WRe2 [P-3m1] was studied in DFT-PBEsol, where its density of electronic states g(E) within roughly 0.4 eV on either side of the Fermi level equals 0.861 states/eV per atom.
Within PBE+D3(BJ), the HgZn2Se3 (100) surface [Imm2] (4.1 Å film) is found to have a theoretical E_g^dir of 1.874 eV.
Indium incorporated on the magnesium sublattice (site 1 of 2) in Mg4Ag5Cd [P4/mmm] (25% In) was studied in DFT (r2SCAN), where its unit cell dimension a equals 3.389 Å, its length of lattice vector c equals 16.16 Å, its mean distance between the dopant and its 8 nearest neighbours equals 2.970 Å and its volumetric strain based on volume per atom equals 2.571 %.
FeCoNi4B6 [Cm] was studied in DFT (LDA) (remark: doubtful: it includes the strain energy of another functional's geometry), where its mixing enthalpy with respect to C2/m CoNi2B3 and C2/m FeNi2B3 equals -2.179 meV/atom.
Within optB88-vdW, brannerite-type CdV2O6 [C2/m] is found to have a theoretical band gap of 2.1 eV.
Within DFT-PBE, the neutral oxygen vacancy (next to 1 W) in alpha-tungstic oxide [P4/nmm] (32-atom cell) is found to have a maximum host-atom displacement Δr_max of 0.400 Å.
Within DFT (r2SCAN), MgCd3Zn2S6 [C2] (remark: doubtful: it includes the strain energy of another functional's geometry) is found to have a mixing enthalpy with respect to I-4m2 Cd2ZnS3 and I-4m2 Mg2ZnS3 of -0.016 meV/atom.
the MoRu3 (0001) surface [P6_3/mmc] (4.3 Å film) was studied in DFT-PBEsol, where its workfunction equals 5.0 eV.
Within DFT-PBE, K3SbS4 [Cmc21] is found to have a theoretical band gap of 2.2 eV.
A neutral Sb vacancy in In2GaAs2Sb [P3m1] (24-atom cell, from the pure elements) was studied in DFT-PBE, where its formation energy E_f equals 1.4 eV.
The neutral silicon vacancy (site 5 of 14) in SnSi7 [Pm] (32-atom cell) was studied in DFT-PBE, where its mean radial displacement of the defect's first coordination shell (positive outward) equals -0.491 Å and its maximum host-atom displacement Δr_max equals 2.276 Å.
Within DFT-PBEsol, the In5P2As3 (11-20) surface [R3m] (4.2 Å film) is found to have an electron affinity χ of 3.6 eV.
Within revPBE+D3(BJ), the (001) surface of rock-salt LiBr [Fm-3m] (16.2 Å film) is found to have an ionization potential of 6.8 eV.
VPd3Ni2SiGe2 [Pm] was studied in DFT-PBEsol, where its heat of formation equals -0.4 eV per atom.
Within DFT-PBEsol, a sheet of Bi2TeSSe is found to have an ionization potential of 5.9 eV.
Sn3ZnO4 [Pmm2] was studied in rVV10, where its average volume per atom equals 18 Å^3/atom.
Within DFT-PBE, the cobalt metal (001) surface [Fm-3m] (15.8 Å film) is found to have a density of electronic states g(E) within roughly 0.2 eV on either side of the Fermi level of 1.182 states/eV per atom, a spin polarization ratio near the Fermi energy of -75.02 % and a largest on-site spin moment of 1.907 Bohr magnetons.
Within DFT-PBE, the WC-type tungsten mononitride (11-20) surface (8.6 Å film) is found to have a DOS at the Fermi level of 0.488 states/eV per atom.
Within DFT-PBEsol, germanium incorporated on the indium sublattice in a sheet of indium(II) sulfide (5.56% Ge) (remark: doubtful: the moment doesn't fit the electron count, so bands are partly filled on this k-mesh) is found to have a theoretical widest band gap in the vicinity of the Fermi level of 1.499 eV and a theoretical ε(lowest unoccupied) − ε(highest occupied) of 0.000 eV.
Within DFT-PBEsol, the W2Mo (010) surface [Fmmm] (6.7 Å film) is found to have an E_surf of 3.5 J/m2.
the strontium (311) surface [Im-3m] (6.5 Å film) was studied in PET-OMAD-S (machine-learned potential), where its E_surf equals 0.4 J/m2.
Within LDA (VWN), the (111) surface of L12 Fe3Pt [Pm-3m] (8.6 Å film) is found to have a magnetic moment of 2.2 μB per atom.
the CuTe2I (110) surface [P2_1/c] (8.0 Å film) was studied in hybrid DFT (HSE06) (remark: doubtful: the step to a band edge, which was taken from another method's bands, may not hold here), where its theoretical band gap equals 0.3 eV. Experiment gives bulk CuTe2I (P21/c) an optical gap of 1.2 eV (single crystal, 298 K, spectral reflectance).
Within PET-OMAD-S (machine-learned potential), the tellurium (001) surface [Pm-3m] (19.2 Å film) is found to have an E_surf of 0.1 J/m2.
Hf3ZrCN3 [Amm2] was studied in DFT (r2SCAN), where its density of electronic states g(E) within roughly 0.4 eV on either side of the Fermi level equals 0.258 states/eV per atom and its mixing enthalpy with respect to Cmmm Hf4CN3 and Cmmm Zr4CN3 equals -6.772 meV/atom.
Arsenic incorporated on the sulfur sublattice in Mo2SSe3 [P3m1] (1 in 4) was studied in PBE+D3(BJ), where its theoretical widest band gap in the vicinity of the Fermi level equals 0.309 eV and its theoretical ε(lowest unoccupied) − ε(highest occupied) equals 0.000 eV.
NbWSi4 [Cmmm] was studied in DFT-PBE (remark: doubtful: it includes the strain energy of another functional's geometry), where its heat of formation equals -0.4 eV per atom.
V2RhCoGe2 [Pmn2_1] was studied in vdW-DF-cx (remark: doubtful: it includes the strain energy of another functional's geometry), where its heat of formation equals -0.4 eV per atom.
Within DFT-PBE, ZnHgIn4S8 [F-43m] (remark: doubtful) is found to have an average electronic part of the relative permittivity of 8.387 and a directionally averaged long-wavelength refractive index of 2.896.
Within PBE+D3(BJ), Nb2W3S5Se5 [Cm] is found to have a density of electronic states g(E) within roughly 0.4 eV on either side of the Fermi level of 0.330 states/eV per atom.
Within DFT-PBEsol, the monoclinic Cr3S4 (001) surface (16.2 Å film) is found to have a magnetic moment of 1.2 μB per atom.
The neutral niobium vacancy in a sheet of niobium(IV) oxide (under +1% of biaxial strain in its plane, 36-atom cell, Nb-rich) was studied in DFT (r2SCAN) (remark: doubtful: it includes the strain energy of another functional's geometry), where its formation energy E_f equals 2.0 eV.